DFT results

| formula | method | remark | standard deviation over sites of the energy difference ΔE (hydroxyl adjacent to two trapped electrons minus hydride) at charge -1 [eV] |
|---|---|---|---|
| interstitial H in a non-crystalline In-Ga-Sn mixed oxide (In:Ga:Sn = 4:1:1 by moles of metal) | HSE06 (relaxed in HSE06) | a learned potential made the glass; not checked against measurements; some of its traps are shallow in r2SCAN, and may ionise in a larger cell | 0.48 |